First-principles data

tetragonal V₃Pt₄ (I4/mmm, No. 139); r2SCAN meta-GGA; E_form -0.62 eV atom⁻¹